We ran r2SCAN on nitrogen replacing germanium at the Shockley partial of 30° character in germanium (Ge) in Fd-3m (Burgers vector 1/6⟨112⟩, line along ⟨110⟩, glide plane (111), core structure: glide set, with its core atoms paired along the line, one defect per 16.1 Å of line) (remark: this method missed its lab check in Si; the core shifts or is rebuilt, so it depends on the defects' spacing) and found that its binding energy to the dislocation (positive if they attract, Fermi level 0.09 eV above the valence band) is 1.04 eV and its binding energy to the dislocation (positive if they attract, Fermi level 0.23 eV above the valence band) is 1.18 eV.